Relaxed structures from a DFT study of an O vacancy near the interface of orthorhombic HfO2(100) on amorphous SiO2

They can include metastable forms and reference structures, such as a clean host or a free molecule. Learned potentials proposed many of the starting structures, and made any amorphous part.

A periodic cell (Hf50O173Si37), relaxed in r2SCAN:
260
Lattice="11.2608 0 0 0.0512 11.2991 0 0 0 25.829" pbc="T T T"
O 2.971 5.971 0.042
O 9.653 7.882 0.044
O 11.155 10.135 0.035
O 6.686 1.394 0.122
O 4.968 7.669 0.209
O 9.167 2.179 0.326
O 5.215 4.252 0.282
O 0.43 6.776 0.294
O 7.258 8.86 0.331
O 2.418 10.902 0.362
Hf 2.302 1.788 0.957
Hf 9.227 4.098 1.042
Hf 1.234 5.044 1.032
Hf 3.569 9.287 1.043
Hf 6.811 10.825 1.122
Hf 11.259 8.526 1.224
Hf 4.65 5.878 1.26
Hf 10.28 0.555 1.378
Hf 5.765 2.762 1.374
Hf 8.191 7.356 1.421
O 4.138 1.62 1.811
O 10.957 3.828 1.923
O 6.543 6.232 1.898
O 1.886 8.442 1.873
O 8.656 10.687 1.928
O 7.567 3.374 2.274
O 5.354 10.046 2.33
O 0.843 1.06 2.41
O 2.014 3.302 2.499
O 3.061 5.529 2.489
O 8.851 5.577 2.622
O 4.166 7.828 2.622
O 9.879 7.891 2.577
O 6.416 1.028 2.707
O 10.941 10.184 2.666
O 9.706 1.696 3.035
O 5.192 4.103 2.972
O 0.696 6.195 2.953
O 3.001 10.673 3.003
O 7.503 8.502 3.087
Hf 4.568 0.479 3.601
Hf 0.245 2.806 3.632
Hf 7.012 5.108 3.619
Hf 2.416 7.311 3.602
Hf 9.197 9.633 3.739
Hf 5.642 8.545 3.927
Hf 1.225 10.816 3.947
Hf 7.889 1.787 3.992
Hf 3.375 4.051 3.98
Hf 10.248 6.284 4.039
O 3.494 1.959 4.472
O 10.304 4.217 4.532
O 5.774 6.486 4.48
O 1.225 8.74 4.479
O 8.051 11.066 4.554
O 0.484 1.25 5.003
O 7.25 3.532 4.98
O 2.732 5.781 5.044
O 5.036 10.296 4.996
O 9.52 8.045 5.082
O 1.645 3.51 5.226
O 8.402 5.786 5.212
O 3.895 8.042 5.221
O 6.125 1.282 5.306
O 10.652 10.32 5.252
O 9.113 2.009 5.727
O 4.633 4.232 5.702
O 0.174 6.502 5.738
O 6.899 8.785 5.699
O 2.444 11.028 5.694
Hf 4.54 6.311 6.246
Hf 2.285 1.769 6.263
Hf 9.049 4.056 6.271
Hf 0.055 8.59 6.264
Hf 6.802 10.846 6.277
Hf 10.294 0.615 6.598
Hf 5.798 2.857 6.636
Hf 1.335 5.092 6.645
Hf 8.062 7.386 6.59
Hf 3.621 9.623 6.591
O 6.371 6.186 7.101
O 1.897 8.507 7.117
O 4.09 1.719 7.185
O 10.872 3.945 7.163
O 8.618 10.774 7.166
O 0.806 1.117 7.572
O 3.118 5.628 7.648
O 9.849 7.915 7.637
O 5.369 10.188 7.641
O 7.576 3.41 7.671
O 8.727 5.644 7.819
O 4.248 7.925 7.828
O 10.978 10.158 7.8
O 6.477 1.135 7.947
O 1.963 3.357 7.92
O 0.748 6.213 8.345
O 7.479 8.506 8.337
O 9.712 1.727 8.409
O 5.211 3.919 8.414
O 3.045 10.765 8.356
Hf 4.703 0.623 8.944
Hf 0.162 2.861 8.93
Hf 6.898 5.182 8.885
Hf 2.482 7.382 8.852
Hf 9.17 9.687 8.864
Hf 1.201 10.773 9.128
Hf 10.15 6.386 9.166
Hf 7.875 1.903 9.324
Hf 3.393 4.002 9.335
Hf 5.656 8.654 9.276
O 1.19 8.713 9.634
O 5.65 6.555 9.668
O 10.253 4.314 9.809
O 8.206 11.199 9.935
O 3.49 1.933 9.972
O 0.601 1.206 10.089
O 2.701 5.796 10.229
O 9.541 8.126 10.218
O 5.103 10.415 10.241
O 10.643 10.329 10.327
O 7.249 3.685 10.375
O 8.352 5.942 10.369
O 3.845 8.15 10.504
O 6.13 1.435 10.599
O 1.572 3.514 10.611
O 4.61 4.271 11.041
O 11.239 6.529 11.004
O 6.943 8.904 10.951
O 9.085 2.185 11.133
O 2.227 10.798 11.097
Hf 4.422 6.366 11.418
Hf 0.114 8.626 11.412
Hf 2.142 1.536 11.497
Hf 8.985 4.25 11.464
Hf 9.937 0.4 11.648
Hf 6.69 10.911 11.646
Hf 1.208 5.244 11.836
Hf 8.191 7.527 11.821
Hf 5.868 3.025 12.093
O 6.34 6.326 12.133
O 1.805 8.194 12.275
Hf 3.328 9.463 12.276
O 10.791 3.973 12.488
O 0.261 1.468 12.596
O 8.427 11.02 12.556
O 2.989 5.777 12.81
O 3.451 0.98 12.931
O 8.744 5.778 12.947
O 9.855 8.157 12.862
O 10.973 10.282 12.89
O 6.066 1.245 13.109
O 4.584 7.708 13.139
O 5.158 10.333 13.057
O 7.439 3.774 13.196
O 1.869 3.256 13.254
Si 0.252 2.86 13.397
Si 6.066 7.191 13.548
O 7.261 8.229 13.532
O 4.512 3.393 13.568
Si 4.766 0.488 13.759
O 0.779 5.828 13.76
Si 10.312 9.265 13.983
Si 7.787 5.127 14.112
O 2.708 9.839 14.148
Si 2.261 6.099 14.303
Si 3.138 3.481 14.374
O 6.445 5.967 14.59
O 10.934 2.681 14.846
O 0.31 8.699 14.808
O 9.186 9.652 15.077
O 2.868 4.861 15.16
O 2.535 7.416 15.172
Si 1.882 8.905 15.158
O 4.731 0.647 15.388
O 8.692 4.982 15.437
O 2.826 2.318 15.465
O 0.381 0.316 15.942
Si 11.01 1.776 16.185
Si 4.078 1.806 16.354
O 9.447 7.395 16.378
O 5.029 3.133 16.475
O 9.476 1.548 16.643
Si 9.174 8.992 16.572
Si 9.386 5.806 16.66
O 1.807 9.527 16.674
O 10.793 5.074 17
Si 0.577 10.481 17.119
O 0.549 2.671 17.268
O 7.466 3.105 17.269
O 7.746 9.245 17.347
O 10.424 9.687 17.363
Si 6 3.618 17.675
O 3.683 1.399 17.882
Si 8.657 2.216 17.864
O 6.047 5.208 18.009
O 8.6 5.602 18.039
Si 11.057 3.865 18.066
O 0.857 0.032 18.463
O 9.704 3.169 18.664
O 7.997 1.051 18.753
Si 7.048 8.987 18.818
Si 7.274 5.865 18.88
O 5.517 2.849 19.01
O 7.236 7.434 19.14
O 5.447 9.176 19.158
Si 4.251 1.906 19.342
O 0.699 4.378 19.276
O 1.317 6.945 19.669
O 7.832 9.946 19.855
Si 0.35 10.983 19.942
O 10.013 0.025 20.038
Si 8.428 0.115 19.995
O 0.568 9.405 20.057
O 4.77 0.637 20.176
O 7.397 5.145 20.305
Si 1.152 5.477 20.337
O 3.272 2.701 20.386
O 3.103 8.771 20.45
Si 1.564 8.272 20.571
Si 4.717 8.864 20.598
O 2.584 5.124 20.961
O 1.028 0.508 21.109
O 5.029 4.443 21.184
O 7.957 0.81 21.348
O 5.283 7.511 21.292
Si 3.541 3.94 21.438
Si 6.56 4.668 21.591
O 0.132 5.571 21.596
O 5.103 9.979 21.715
Si 4.721 0.251 21.755
O 7.218 3.29 22.048
O 1.042 7.973 22.082
O 3.276 0.477 22.383
Si 7.247 1.74 22.432
Si 1.699 0.689 22.554
O 5.755 1.137 22.624
O 6.541 5.789 22.767
Si 0.441 6.63 22.791
Si 5.531 7.058 22.831
O 3.379 3.685 23.044
O 1.396 2.153 23.182
O 4.122 6.742 23.542
O 1.22 10.88 23.629
O 10.362 6.731 23.68
O 6.258 8.211 23.736
O 8.136 1.715 23.763
O 1.643 6.209 23.773
Si 2.527 2.856 24.154
Si 2.861 6.954 24.558
O 3.317 1.737 24.99
O 2.692 8.467 25.112
Si 8.231 1.108 25.247
Si 5.929 8.69 25.225
Si 1.098 11.019 25.219
Si 10.178 6.37 25.264
O 10.717 4.779 25.544
O 5.249 10.135 25.538
O 1.892 3.558 25.554
O 0.489 1.179 25.728
O 8.602 5.774 25.822

A periodic cell (Hf50O173Si37, charge +1, net moment 1 μB), relaxed in r2SCAN:
260
Lattice="11.2608 0 0 0.0512 11.2991 0 0 0 25.829" pbc="T T T"
O 3.069 6.063 0.05
O 9.728 7.982 0.043
O 11.116 10.27 0.076
O 6.709 1.178 0.183
O 10.784 4.923 0.174
O 0.564 6.954 0.188
O 5.072 7.667 0.219
O 7.331 8.925 0.241
O 5.233 4.255 0.32
O 2.403 10.949 0.354
Hf 2.269 1.918 0.937
Hf 1.441 5.244 1.004
Hf 3.57 9.333 1.02
Hf 9.079 4.184 1.052
Hf 11.279 8.629 1.226
Hf 4.738 5.91 1.293
Hf 6.782 10.706 1.272
Hf 5.794 2.771 1.411
Hf 8.219 7.434 1.385
Hf 10.384 0.69 1.488
O 10.426 2.85 1.668
O 8.723 10.801 1.762
O 4.087 1.759 1.854
O 6.616 6.254 1.917
O 1.913 8.454 1.853
O 7.604 3.308 2.399
O 1.729 3.484 2.398
O 5.254 10.076 2.363
O 0.956 1.059 2.478
O 3.091 5.549 2.471
O 8.856 5.623 2.614
O 4.188 7.832 2.615
O 9.867 7.964 2.567
O 6.362 1.023 2.741
O 10.982 10.233 2.671
O 0.67 6.207 2.879
O 5.211 4.13 2.972
O 7.452 8.73 2.952
O 2.99 10.673 3.037
O 9.694 1.346 3.355
Hf 4.512 0.517 3.634
Hf 0.112 2.763 3.613
Hf 2.428 7.366 3.604
Hf 7.022 5.13 3.671
Hf 9.221 9.745 3.713
Hf 3.328 4.079 3.984
Hf 10.242 6.348 4.019
Hf 5.629 8.589 3.951
Hf 1.237 10.856 3.995
Hf 7.841 1.782 4.064
O 3.428 2.016 4.447
O 10.247 4.227 4.425
O 5.788 6.526 4.47
O 1.206 8.756 4.468
O 7.944 11.029 4.554
O 0.479 1.318 5.038
O 7.212 3.579 5.044
O 2.712 5.823 5.016
O 9.479 8.124 5.043
O 5.01 10.332 5.015
O 1.617 3.566 5.205
O 8.418 5.828 5.204
O 3.875 8.074 5.207
O 6.094 1.314 5.328
O 10.649 10.367 5.258
O 4.587 4.261 5.675
O 0.14 6.527 5.711
O 6.849 8.785 5.695
O 2.443 11.082 5.711
O 9.054 2.046 5.797
Hf 2.251 1.84 6.282
Hf 9.018 4.091 6.295
Hf 4.523 6.344 6.25
Hf 11.286 8.627 6.268
Hf 6.774 10.867 6.303
Hf 10.275 0.656 6.624
Hf 1.315 5.127 6.635
Hf 8.043 7.422 6.593
Hf 3.599 9.658 6.61
Hf 5.776 2.902 6.66
O 10.854 3.968 7.132
O 6.356 6.199 7.088
O 1.873 8.538 7.106
O 4.069 1.755 7.182
O 8.602 10.796 7.16
O 0.797 1.147 7.586
O 3.098 5.664 7.628
O 9.833 7.942 7.622
O 7.568 3.446 7.698
O 5.347 10.211 7.654
O 8.708 5.681 7.817
O 4.231 7.95 7.82
O 10.957 10.191 7.807
O 6.458 1.171 7.949
O 1.944 3.397 7.904
O 0.728 6.243 8.331
O 7.461 8.535 8.326
O 9.704 1.747 8.427
O 5.191 3.962 8.406
O 3.029 10.784 8.365
Hf 0.151 2.89 8.939
Hf 6.89 5.212 8.9
Hf 2.464 7.412 8.853
Hf 9.149 9.717 8.874
Hf 4.69 0.652 8.952
Hf 1.185 10.8 9.142
Hf 10.136 6.413 9.17
Hf 7.862 1.929 9.34
Hf 3.376 4.029 9.343
Hf 5.639 8.682 9.29
O 1.171 8.739 9.63
O 5.64 6.585 9.665
O 10.23 4.339 9.797
O 8.179 11.22 9.928
O 3.473 1.963 9.964
O 0.59 1.238 10.095
O 2.691 5.827 10.22
O 9.527 8.153 10.211
O 5.088 10.444 10.246
O 10.627 10.359 10.34
O 7.235 3.713 10.382
O 8.343 5.965 10.375
O 3.832 8.177 10.502
O 6.113 1.461 10.597
O 1.556 3.548 10.589
O 6.932 8.924 10.945
O 4.594 4.293 11.036
O 11.229 6.555 10.995
O 9.07 2.205 11.143
O 2.21 10.821 11.105
Hf 4.413 6.393 11.421
Hf 0.101 8.652 11.419
Hf 2.139 1.559 11.498
Hf 8.974 4.272 11.477
Hf 9.932 0.423 11.673
Hf 6.676 10.933 11.65
Hf 1.204 5.278 11.832
Hf 8.18 7.546 11.829
Hf 5.864 3.05 12.098
O 6.329 6.336 12.137
O 1.792 8.214 12.273
Hf 3.313 9.486 12.298
O 10.795 3.996 12.473
O 0.265 1.492 12.6
O 8.414 11.035 12.556
O 2.982 5.809 12.806
O 3.452 1.003 12.923
O 9.852 8.164 12.858
O 10.947 10.297 12.915
O 8.739 5.795 12.961
O 6.061 1.266 13.107
O 4.579 7.729 13.141
O 5.15 10.352 13.061
O 1.896 3.289 13.207
O 7.442 3.79 13.193
Si 0.279 2.896 13.379
O 7.248 8.246 13.525
O 4.529 3.43 13.574
Si 6.059 7.202 13.555
Si 4.762 0.509 13.762
O 0.775 5.848 13.755
Si 10.298 9.258 14
Si 7.788 5.133 14.128
O 2.692 9.858 14.163
Si 2.255 6.125 14.304
Si 3.144 3.512 14.358
O 6.451 5.984 14.599
O 0.305 8.703 14.815
O 11.046 2.738 14.852
O 9.159 9.579 15.099
O 2.864 4.884 15.152
O 2.534 7.436 15.178
Si 1.872 8.922 15.181
O 4.719 0.665 15.387
O 2.826 2.345 15.436
O 8.684 4.945 15.453
O 0.382 0.293 15.927
Si 11.066 1.78 16.151
Si 4.051 1.817 16.351
O 9.49 7.319 16.414
O 9.503 1.608 16.509
O 5.021 3.121 16.543
Si 9.173 8.907 16.591
Si 9.395 5.732 16.695
O 1.785 9.529 16.703
O 10.797 4.99 17.033
Si 0.537 10.475 17.128
O 0.6 2.619 17.28
O 7.47 3.013 17.319
O 7.742 9.091 17.377
O 10.398 9.657 17.37
Si 8.707 2.126 17.806
Si 6.012 3.505 17.764
O 3.59 1.393 17.854
Si 11.083 3.783 18.094
O 8.605 5.505 18.068
O 6.065 5.071 18.195
O 0.737 0.052 18.472
O 8.16 0.823 18.57
O 9.737 3.047 18.671
Si 7.06 8.842 18.851
O 5.547 2.628 19.043
Si 7.333 5.734 18.998
O 5.452 9.023 19.147
Si 4.187 1.802 19.327
O 0.722 4.289 19.312
O 7.294 7.31 19.255
O 1.261 6.876 19.681
Si 8.433 0.01 19.929
O 7.801 9.855 19.872
O 0.678 9.397 20.045
Si 0.337 10.953 19.973
O 4.538 0.447 20.107
O 10.041 11.16 20.214
Si 1.217 5.397 20.342
O 3.304 2.661 20.406
O 7.535 4.989 20.417
O 3.13 8.593 20.485
Si 1.564 8.194 20.578
Si 4.735 8.741 20.594
O 2.713 5.118 20.868
O 1.018 0.539 21.098
O 7.836 0.903 21.109
O 5.157 4.324 21.219
O 5.366 7.42 21.293
Si 3.627 3.919 21.411
Si 4.619 0.138 21.698
Si 6.665 4.569 21.709
O 0.265 5.431 21.661
O 5.085 9.886 21.699
O 0.988 7.915 22.079
O 7.274 3.212 22.336
O 3.226 0.355 22.436
Si 7.181 1.608 22.361
O 5.654 1.109 22.471
Si 1.669 0.699 22.552
O 6.62 5.747 22.827
Si 0.501 6.546 22.815
Si 5.624 7.023 22.837
O 3.415 3.717 23.019
O 1.43 2.182 23.169
O 4.214 6.722 23.55
O 1.122 10.937 23.643
O 8.015 1.112 23.677
O 10.437 6.558 23.736
O 6.305 8.229 23.71
O 1.749 6.213 23.776
Si 2.551 2.914 24.128
Si 2.952 7.005 24.524
O 3.318 1.808 25.01
O 2.815 8.52 25.062
Si 8.054 1.633 25.179
Si 5.962 8.711 25.193
Si 1.075 11.106 25.229
O 8.136 3.202 25.43
Si 10.264 6.452 25.35
O 1.917 3.678 25.498
O 5.265 10.135 25.577
O 0.501 1.284 25.736
O 8.655 5.923 25.795

A periodic cell (Hf50O173Si37, charge -2), relaxed in r2SCAN:
260
Lattice="11.2608 0 0 0.0512 11.2991 0 0 0 25.829" pbc="T T T"
O 6.819 0.895 0.045
O 0.654 1.092 0.056
O 8.597 5.809 0.068
O 5.088 7.51 0.117
O 9.753 7.823 0.095
O 7.35 8.807 0.108
O 11.22 10.012 0.141
O 5.299 4.216 0.322
O 0.5 6.665 0.262
O 2.526 10.719 0.328
Hf 1.337 4.896 0.81
Hf 3.645 9.054 0.826
Hf 6.118 2.648 1.081
Hf 9.222 4.139 1.227
Hf 2.474 1.399 1.292
Hf 4.662 5.777 1.349
Hf 6.728 10.544 1.256
Hf 8.143 7.388 1.37
Hf 11.278 8.349 1.401
Hf 10.271 0.45 1.467
O 8.707 10.548 1.683
O 4.399 1.816 1.849
O 2 8.56 1.843
O 6.53 6.308 1.955
O 11.098 4.376 2.138
O 5.032 10.138 2.3
O 9.62 2.337 2.435
O 2.065 3.193 2.43
O 7.381 3.449 2.441
O 2.786 5.575 2.424
O 0.654 1.167 2.54
O 6.579 0.925 2.637
O 4.223 7.745 2.578
O 9.628 7.973 2.613
O 8.776 5.604 2.686
O 11.092 10.046 2.674
O 7.271 8.875 2.836
O 2.816 0.073 2.965
O 5.065 4.459 3.014
O 0.544 6.865 3.028
Hf 0.223 2.958 3.534
Hf 4.683 0.7 3.615
Hf 2.41 7.446 3.592
Hf 9.201 9.861 3.646
Hf 6.937 5.154 3.682
Hf 8.087 1.709 3.861
Hf 3.321 4.155 3.943
Hf 5.581 8.642 3.926
Hf 1.125 10.991 4.012
Hf 10.156 6.409 4.052
O 3.573 2.154 4.545
O 10.276 4.328 4.589
O 5.816 6.646 4.553
O 1.401 8.958 4.591
O 7.906 11.056 4.574
O 2.718 5.899 5.022
O 4.964 10.402 4.958
O 0.451 1.43 5.059
O 7.239 3.639 5.083
O 9.498 8.187 5.09
O 1.601 3.648 5.186
O 3.879 8.139 5.227
O 6.09 1.378 5.253
O 8.374 5.906 5.258
O 10.668 10.419 5.287
O 9.126 2.078 5.655
O 4.623 4.366 5.717
O 0.15 6.612 5.745
O 6.844 8.866 5.691
O 2.434 11.197 5.723
Hf 2.279 1.914 6.245
Hf 9.016 4.145 6.246
Hf 4.536 6.408 6.237
Hf 0.049 8.685 6.236
Hf 6.767 10.94 6.257
Hf 10.298 0.719 6.588
Hf 5.808 2.958 6.582
Hf 1.301 5.195 6.622
Hf 8.042 7.506 6.571
Hf 3.56 9.727 6.556
O 6.353 6.298 7.145
O 4.076 1.83 7.206
O 10.859 4.029 7.184
O 1.872 8.604 7.166
O 8.597 10.872 7.168
O 0.807 1.213 7.593
O 3.087 5.723 7.644
O 5.314 10.274 7.611
O 7.573 3.481 7.71
O 9.835 8.013 7.651
O 8.712 5.735 7.83
O 4.223 8.015 7.844
O 10.966 10.249 7.805
O 6.468 1.216 7.927
O 1.958 3.455 7.91
O 7.459 8.623 8.344
O 9.7 1.809 8.409
O 5.208 4.023 8.413
O 0.729 6.298 8.357
O 3.027 10.849 8.374
Hf 2.465 7.46 8.847
Hf 9.164 9.776 8.841
Hf 4.685 0.706 8.901
Hf 0.158 2.94 8.913
Hf 6.891 5.266 8.874
Hf 1.184 10.854 9.116
Hf 10.13 6.472 9.153
Hf 7.857 1.986 9.305
Hf 3.395 4.086 9.307
Hf 5.634 8.733 9.254
O 5.644 6.639 9.695
O 1.181 8.791 9.656
O 10.25 4.389 9.824
O 3.487 2.011 9.976
O 8.198 11.274 9.951
O 0.602 1.28 10.094
O 2.704 5.868 10.233
O 9.523 8.207 10.227
O 5.116 10.493 10.21
O 10.632 10.405 10.337
O 7.244 3.759 10.391
O 8.346 6.013 10.383
O 3.836 8.229 10.542
O 6.122 1.514 10.584
O 1.562 3.589 10.608
O 4.602 4.332 11.048
O 11.232 6.601 11.007
O 6.92 8.957 10.973
O 9.076 2.249 11.136
O 2.22 10.86 11.111
Hf 4.428 6.43 11.423
Hf 0.098 8.695 11.405
Hf 2.144 1.603 11.478
Hf 8.989 4.31 11.458
Hf 6.687 10.973 11.612
Hf 9.909 0.461 11.653
Hf 1.201 5.309 11.815
Hf 8.177 7.584 11.819
Hf 5.874 3.084 12.063
O 6.345 6.346 12.156
O 1.778 8.256 12.3
Hf 3.305 9.518 12.266
O 10.796 4.019 12.5
O 0.255 1.511 12.591
O 8.408 11.072 12.571
O 2.98 5.821 12.805
O 3.437 1.026 12.937
O 9.856 8.185 12.865
O 10.94 10.332 12.919
O 8.752 5.82 12.965
O 5.146 10.372 13.024
O 6.057 1.29 13.085
O 1.896 3.281 13.242
O 7.446 3.803 13.199
O 4.591 7.725 13.175
Si 0.275 2.904 13.382
O 4.536 3.433 13.583
Si 6.075 7.208 13.57
O 7.261 8.255 13.554
Si 4.764 0.523 13.729
O 0.777 5.851 13.768
Si 10.311 9.279 13.991
Si 7.806 5.143 14.116
O 2.724 9.867 14.175
Si 2.263 6.117 14.297
Si 3.156 3.499 14.369
O 6.479 5.992 14.621
O 0.318 8.732 14.819
O 11.036 2.704 14.858
O 9.178 9.576 15.112
O 2.87 4.878 15.157
O 2.537 7.427 15.18
Si 1.896 8.92 15.163
O 4.744 0.644 15.365
O 8.714 4.93 15.44
O 2.857 2.341 15.476
O 0.419 0.268 15.945
Si 11.086 1.747 16.154
Si 4.091 1.775 16.354
O 9.545 7.293 16.414
O 5.066 3.075 16.548
O 9.535 1.549 16.556
Si 9.215 8.88 16.586
Si 9.431 5.703 16.68
O 1.821 9.5 16.703
O 10.831 4.961 17.04
Si 0.578 10.441 17.137
O 0.626 2.587 17.278
O 7.513 2.962 17.344
O 7.784 9.038 17.379
O 10.43 9.635 17.374
Si 6.05 3.464 17.766
O 3.69 1.3 17.866
Si 8.748 2.085 17.853
O 8.633 5.474 18.048
Si 11.122 3.753 18.099
O 6.093 5.042 18.153
O 0.844 11.292 18.496
O 8.219 0.804 18.66
O 9.777 3.029 18.689
Si 7.111 8.787 18.855
Si 7.359 5.683 18.98
O 5.592 2.599 19.05
O 5.499 8.954 19.12
O 0.772 4.229 19.316
O 7.348 7.255 19.27
Si 4.272 1.714 19.352
O 1.464 6.743 19.703
O 0.689 9.219 19.905
O 7.857 9.795 19.87
Si 0.407 10.796 19.977
Si 8.557 11.242 19.994
O 4.709 0.406 20.17
O 10.12 11.055 20.231
O 3.33 2.531 20.398
O 7.529 4.875 20.361
Si 1.245 5.296 20.404
O 3.167 8.619 20.487
Si 1.627 8.108 20.561
Si 4.783 8.666 20.574
O 1.155 0.235 21.149
O 2.65 4.901 21.062
O 7.94 0.775 21.217
O 5.142 4.219 21.206
O 5.335 7.287 21.216
Si 3.645 3.723 21.495
O 0.168 5.448 21.605
Si 6.667 4.441 21.663
O 5.232 9.774 21.667
Si 4.771 0.027 21.759
O 1.007 7.873 22.044
O 7.298 3.109 22.278
O 3.358 0.158 22.481
Si 7.322 1.513 22.491
Si 1.783 0.442 22.62
O 5.805 0.939 22.595
O 6.653 5.641 22.749
Si 0.451 6.524 22.802
Si 5.601 6.868 22.764
O 3.549 3.389 23.07
O 1.534 1.928 23.18
O 4.199 6.496 23.438
O 6.276 8.085 23.604
O 8.258 1.2 23.749
O 1.701 6.09 23.705
O 10.391 6.616 23.708
O 1.215 10.724 23.718
Si 2.59 2.68 24.211
Si 2.961 6.775 24.461
O 2.82 8.311 24.918
Si 5.986 8.562 25.1
O 3.349 1.71 25.233
O 1.801 3.638 25.235
Si 10.194 6.291 25.317
Si 1.12 10.914 25.318
Si 8.394 1.413 25.372
O 5.263 9.967 25.476
O 10.625 4.657 25.58
O 8.033 2.998 25.781
O 3.089 5.882 25.815
